Computed values

Calculations on the gas-phase reaction NbF5(py) → NbF5 + pyridine (py: pyridine) with a collision-limit estimate on r2SCAN-D4//PBE0-D3(BJ) (remark: not checked against measurements) yield a log10 of an upper bound on the high-pressure rate constant in s⁻¹ (200 °C) of 4.9, a log10 of an upper bound on the high-pressure rate constant in s⁻¹ (300 °C) of 7.2 and a log10 of an upper bound on the high-pressure rate constant in s⁻¹ (400 °C) of 8.8.
Calculations on the dissociation of adsorbed MoO into adsorbed Mo and O on Mo(110) with 7.1 preadsorbed C atoms per nm² (surface cell area 1.12 nm²) with rev-vdW-DF2 (remark: this method missed its lab check on clean surfaces' barriers; the layer has a lower arrangement that the search missed; the surface itself rearranges; the layer rearranges into a higher form than its reference, and a lower one may exist; the search may have missed a lower arrangement of the layer; may include a further rebuilding of the surface; only an estimate, as no saddle converged) yield an energy of the transition state less that on the clean surface, both relative to the gas of -1.28 eV.
Calculations on [Ru(HO2)(OH)(H2O)4]+ (solvent: water) (octahedral, doublet, ligand bound by 1 O, protonated at O; ligand, in any protonation state: peroxide) with ωB97M-V/SMD//B3LYP-D4 with no outer waters yield a Wiberg bond order from Ru to the ligand's O of 0.72, a Wiberg bond order from Ru to hydroxide of 0.69, a lowest Wiberg bond order from Ru to water of 0.25 and a highest Wiberg bond order from Ru to water of 0.32.
With PBEsol ΔSCF on r2SCAN geometries, we obtain for a Ti atom (bonded to 3 N at 2.07 to 2.10 Å and 2 O at 2.15 to 2.37 Å; 2.1 Å from the defect's centre; in the electrode's outer plane that the polarization points away from) at an O vacancy (1.3 Å outside the electrode's outer plane that the polarization points away from) in a stack of orthorhombic Hf0.5Zr0.5O2 between TiN(111) electrodes with 5.6 more O per nm² (remark: atoms' shifts narrowly missed their lab check; one small model of the interface; the oxide has a head-to-head domain wall) a core-level Ti 2p binding-energy shift (relative to the same atom without the defect) of -0.26 eV, an initial-state part of the Ti 2p shift (relative to the same atom without the defect) of -0.29 eV and a final-state (screening) part of the Ti 2p shift (relative to the same atom without the defect) of 0.03 eV.
Calculations on atomic F adsorbed on bare Cu(110) (coverage 0.93 per nm²) with vdW-DF2 yield a shortest bond from adsorbate F to surface Cu of 2.00 Å.
With RPBE//r2SCAN+rVV10, we obtain for the reaction 1/2 F2(g) → F(surface) on bare Al(111) following fluorine adsorption, 21.8 × 10¹⁴ cm⁻² F added (0.83 nm² surface cell) (remark: r2SCAN+rVV10 missed its lab check; a rebuilt layer, which a real surface needn't reach) a mean reaction energy (from zero up to this coverage) of -4.18 eV and a mean reaction energy (from 14.5 per nm² up to this coverage) of -4.25 eV.
Calculations on the conversion of Ni(CH3C(O)CHC(CH2)O) to Ni plus CH3C(O)CHC(CH2)O (all adsorbed) on a NiSi2(111) slab terminated by Si atoms with rev-vdW-DF2 (remark: the saddle has no imaginary mode on a rigid slab; the surface itself rearranges; the barrier may be too low, as DFT didn't follow the whole path; an earlier saddle may be higher) yield a Ni-O distance in the transition state (breaking bond) of 3.01 Å, a net Bader charge on the adsorbate in the transition state of -2.22 e and a zero-point correction to the forward barrier of 0.00 eV.
Calculations on SiH2 adsorbed on Ir(111) with optB88-vdW//rev-vdW-DF2 (remark: the same calculation in rev-vdW-DF2 missed its lab check) yield a formation energy (against SiH4(g) and H2(g)) of -1.61 eV.
Calculations on ABC-type thermal Al3Sc ALD on Al/Sc-terminated Al3Sc(111) (A: Sc(acac)3, B: Al(CH3)3, C: H2) (doses: 10 Pa for 2 s then 100 Pa for 10 s then 100 Pa for 10 s, with 5 s purges, acac: acetylacetonate) with a mean-field microkinetic model on optB88-vdW//rev-vdW-DF2 (worse than guessing on published processes) (remark: this model missed its lab check; the model has no sink for the precursor's carbon, so any that stays limits growth; saturation is unsure, as dense layers rebuild the surface; the cycles deposit an excess of the co-reactant's metal, with solid C favoured; the co-reactant alone keeps depositing its own metal) yield a net Al growth per cycle (400 °C) of 2.1 atoms/nm² and a net Sc growth per cycle (400 °C) of 0.0064 atoms/nm².
Calculations on an O atom (bonded to 1 In, 1 Ga and 1 Zn; to 2 In, 1 Ga and 1 Zn without the defect; 3.28 Å from the defect) at an O vacancy holding one H (charge -1; as H on metal; the missing O was bonded to 3 In; nearest metals In at 2.0 Å, In at 2.6 Å, In at 2.9 Å, Zn at 3.1 Å and In at 3.6 Å) in amorphous InGaZnO4 of low density (4.75 g/cm³) with HSE06 on r2SCAN geometries (remark: such values missed their lab check; a learned potential made the glass; metals trap two of the electrons, and in HSE06 such forms are almost never as stable as charge +1; the sign means little, as η is near 1) yield a quadrupole coupling C_Q of ¹⁷O of -3.54 MHz.
Calculations on atomic site-swapping disorder in tantalum disilicide (TaSi2) in P6222 (long-range order parameter S = 0.76, with 1 fully ordered and 0 fully disordered) with r2SCAN on PBEsol geometries yield a rough share of the projected density of states at the Fermi level (on Ta) of 79 % and a rough share of the projected density of states at the Fermi level (on Si) of 21 %.
With CCSD(T)//ωB97X-D3(BJ), we obtain for the gas-phase dissociative electron attachment e⁻ + HfClBr → HfCl + Br⁻ (remark: not checked against measurements) a thermochemical threshold energy at 0 K of 1.20 eV.
With r2SCAN+rVV10, we obtain for Si(100)-(2×1) with one OH and one H on each dimer (OH all on the same side of the row) and adsorbed CH2 (intact molecule, surface coverage 0.85 nm^-2) (remark: at best metastable, as a reacted form is lower in r2SCAN+rVV10; a bond of the surface opens) a shortest bond from adsorbate C to surface Si of 1.93 Å and a largest change in C-H bond length on adsorption of 0.017 Å.
With HSE06 (partly with r2SCAN force constants) + T-matrix and Boltzmann transport, we obtain for Au on Si's site in zinc-blende GeSi in F-43m (ordered model, charge -1, no free-carrier scattering, 1e20 defects/cm³) (remark: the same calculation in r2SCAN missed its lab check on dopants that give free carriers; rough, as its electronic state depends on the k-points; the real, disordered material conducts heat much less well; the force constants are rough) a lattice thermal conductivity at 300 K (with only the defect's mass change) of 43.4 W/(m K) and a lattice thermal conductivity at 300 K (with only the defect's force-constant change) of 34.6 W/(m K).
Calculations on the etch step (*O)3Si(CH3) + HF(g) → (*O)3SiF + CH4(g) (HF replacing CH3) on amorphous SiO2 with 4.1 Si-CH3 per nm² (initial bond lengths at one Si site: Si–O 1.62, 1.64, 1.67 Å, Si–C 1.85 Å, cell area 1.45 nm²) with RPBE//r2SCAN+rVV10 (remark: r2SCAN+rVV10 missed its lab check on barriers; may include the release of crowding strain; one patch of a glass that a learned potential made; one site of one small amorphous model) yield an activation barrier (from the adsorbed state) of 1.90 eV, a transition-state energy (relative to the separated reactants) of 1.72 eV and a reverse barrier (from the adsorbed products) of 3.33 eV.
With r2SCAN+rVV10, we obtain for the reaction SiMe3Cl → SiC3H9* + Cl* (SiMe3Cl = chlorotrimethylsilane) on bare TiN(100) (1.16 nm² cell) (remark: not checked against measurements) a reaction energy (from the separated reactants to the adsorbed products, with the surface annealed) of -1.43 eV.
Calculations on an O atom (bonded to Mo, and to Hf of the surface) of intact adsorbed MoO2Cl2 on HfO2(-111) (monoclinic, hydroxylated, 2.3 terminal OH nm⁻² + 2.3 bridging OH nm⁻²) (surface concentration Γ = 0.76 nm⁻²) with r2SCAN on r2SCAN+rVV10 geometries yield a Bader charge of O (ground state) of -0.94 e, a Bader charge of O (with the core hole, counting its charge) of -0.63 e and an adsorbate's gain of Bader electrons with the core hole (which overstates the charge transfer) of 0.29.
With scalar-relativistic ωB97M-V, we obtain for a free pair of neutral argon and palladium atoms (lowest-lying state found, measured from the free-atom dissociation limit) (remark: not checked against measurements) an interaction energy (0.25 Å apart) of 8761.4 eV, an interaction energy (0.3 Å apart) of 5837.8 eV, an interaction energy (0.35 Å apart) of 4014.7 eV, an interaction energy (0.4 Å apart) of 2795.0 eV, an interaction energy (0.45 Å apart) of 2010.1 eV and an interaction energy (0.5 Å apart) of 1485.1 eV.
With ωB97M-V//PBE0-D3(BJ), we obtain for the gas-phase reaction InHBr2 → InHBr + Br (remark: not checked against measurements) a bond dissociation enthalpy at 298 K of 326.6 kJ/mol, a Gibbs energy of reaction at 298 K and 1 bar of 287 kJ/mol, a Gibbs energy of reaction at 500 K and 1 bar of 259 kJ/mol and a Gibbs energy of reaction at 700 K and 1 bar of 231 kJ/mol.
With r2SCAN ΔSCF on r2SCAN+rVV10 geometries, we obtain for a C atom (bonded to 3 H and C) of intact adsorbed EtSH on clean (0001) surface of β-Si3N4 (surface concentration Γ = 0.67 nm⁻²) (remark: not checked against measurements; the surface is metastable, as it has a lower form; at best metastable, as a reacted form is lower) a core-level C 1s binding-energy shift (relative to C bonded to 3 H and C in gaseous EtSH) of 0.04 eV, an initial-state part of the C 1s shift (relative to C bonded to 3 H and C in gaseous EtSH) of 1.12 eV and a final-state (screening) part of the C 1s shift (relative to C bonded to 3 H and C in gaseous EtSH) of -1.08 eV.
With HSE06 hybrid DFT, we obtain for Cl incorporated on the N sublattice in wurtzite aluminium nitride (charge -1, spin 1/2, about Cs symmetry, nucleus: Al with 4 N at 1.92 to 2.03 Å, 2.69 Å from the atom with the most spin) (remark: the isotropic part lacks core polarization) a principal ²⁷Al hyperfine value (smallest in size) of -24.9 MHz, a principal ²⁷Al hyperfine value (middle in size) of -25.5 MHz and a principal ²⁷Al hyperfine value (largest in size) of -32.6 MHz.
With DD-PBE0, we obtain for interstitial H in a non-crystalline In-Ga-Zn mixed oxide (In:Ga:Zn = 4:1:1 by moles of metal) (mean over sites, E_F = E_CBM, vs. ½H2) (remark: a learned potential made the glass; not checked against measurements) a formation energy (charge +1) of -0.63 eV and a formation energy (charge -1, counting only the hydride at -1) of 0.97 eV.
With HSE06 on r2SCAN geometries, we obtain for an O atom (bonded to 3 In and 2 Zn; to 3 In and 1 Zn without the defect; 2.72 Å from the defect) at interstitial H (charge -1; as H on metal; nearest metals In at 1.8 Å, Ga at 2.4 Å, Zn at 2.6 Å, Zn at 2.7 Å and Ga at 3.3 Å) in a-In–Ga–Zn–O with cation ratio In:Ga:Zn = 1:1:4 (remark: such values missed their lab check; a learned potential made the glass; usually not the lowest form at this charge) a quadrupole coupling C_Q of ¹⁷O of 1.78 MHz.
With RPA+rSE@PBEsol//r2SCAN+rVV10, we obtain for acetylacetone (enol) adsorbed on a free monolayer of MoS2 (intact molecule, surface coverage 0.72 nm^-2) (remark: not checked against measurements) an adsorption energy (negative if bound) of -0.52 eV.
With r2SCAN+rVV10, we obtain for monoclinic (P21/c) Hf0.5Zr0.5O2 where Y occupies 3.12% of the cation sites and H occupies 1.56% of the anion sites (unstressed, disorder represented by a single Zr16Hf15YO63H quasirandom cell) a monoclinic angle of 99.2 degrees and a volume per cation site of 34.81 Å³.
With LAK on r2SCAN geometries, we obtain for an O atom (bonded to 3 Ga at 1.84 to 1.93 Å) (the lower in coupling of 2 such) in amorphous In-Ga-Zn oxide (In:Ga:Zn = 1:2:1) (defect-free, quenched sample 3) (remark: such values missed their lab check; a learned potential made the glass) a quadrupole coupling C_Q of ¹⁷O of 4.25 MHz.
With PBEsol ΔSCF on r2SCAN+rVV10 geometries, we obtain for a surface Ru atom (bonded to 6 Al and 4 Ru, and to In of the adsorbate; level with the adsorbate-free surface's top heavy atom; one of 2 alike) beside reacted InMe3 (split into CH3In (on Al and Ru) and 2 × CH3 (on Al and Ru)) on bare RuAl(110) surface (surface concentration Γ = 1.00 nm⁻²) (remark: its lab check passed, but had no case like this; its calibration, in a metal, may not carry over; other products may be lower) a core-level Ru 3d5/2 binding energy (from the Fermi level, calibrated to one measured line) of 278.66 eV.
With DFT (PBEsol), we obtain for TiO2 (anatase) (epitaxial (001) film at +2% misfit strain, I41/amd symmetry, undistorted anatase axes with a ≤ b, single-domain state at 0 K, strain held fixed) (remark: the same calculation in r2SCAN+rVV10 missed its lab check) a mean static permittivity of 97.8, a static permittivity normal to the film of 28.3, a static permittivity along a of 133, a static permittivity along b of 133 and a static permittivity along c of 28.3.
Calculations on the reaction Mo((CH3)3CN)(N(CH3)2)* → Mo((CH3)3CN)* + N(CH3)2* on Si-terminated tetragonal MoSi2(112) with harmonic transition-state theory on optB88-vdW//rev-vdW-DF2 (remark: the same calculation in rev-vdW-DF2 missed its lab check on barriers; only an estimate, as no saddle converged) yield a log10 of the forward rate constant in s⁻¹ (200 °C) of 4.5, a log10 of the forward rate constant in s⁻¹ (300 °C) of 6.0, a log10 of the forward rate constant in s⁻¹ (400 °C) of 7.0 and a log10 of the backward rate constant in s⁻¹ (300 °C, per site at unit coverages) of 5.6.
Calculations on EtCp-covered Ru(10-15) (surface cell area 1.69 nm²) with rev-vdW-DF2 (remark: a forced packing, past saturation) yield a work function (4.7 per nm²) of 3.81 eV and a mean Bader charge per adsorbate (4.7 per nm²) of -0.34 e.
With r2SCAN+rVV10, we obtain for one H2O molecule in Si4O5N2 glass (at one cell's bottleneck, in a ring of 9 Si, 2 N and 7 O atoms, centred 2.12 Å from the nearest atom of the undisturbed glass, closest contact O to Si 2.03 Å, at the transition state) (remark: a learned potential made the glass; for the intact gas, which may also react with the glass; a lower path may be missing; the top is approximate, as no saddle converged) a harmonic wavenumber of the guest with the glass held still (highest mode) of 3830 cm-1, a harmonic wavenumber of the guest with the glass held still (2nd highest mode) of 3710 cm-1, a harmonic wavenumber of the guest with the glass held still (3rd highest mode) of 1530 cm-1, a harmonic wavenumber of the guest with the glass held still (4th highest mode) of 700 cm-1, a harmonic wavenumber of the guest with the glass held still (5th highest mode) of 470 cm-1 and a harmonic wavenumber of the guest with the glass held still (6th highest mode) of 420 cm-1.
Calculations on Ga–N bond oxidation in Ga(OH)2(H2O)-NH2 (GaN cluster model) by aqueous H2O2 (stepwise oxidative pathway, 1 M etchant, 3 added explicit waters) with ωB97M-V/SMD//B3LYP-D4 (remark: this method missed its lab check; the change with temperature is unreliable; probably too high, as this functional overestimates saddles with a long O-O bond; the metal has fewer neighbors than in many solids, so may react far more easily than its film; the metal may hold too few waters; ωB97M-V's barriers on metals are below measured ones) yield a Gibbs energy barrier at 80 °C (largest rise from the reactants or any minimum reached first) of 172.8 kJ/mol and a log10 of the Eyring rate per bond in s⁻¹ (80 °C, 1 mol/L of etchant) of -12.7.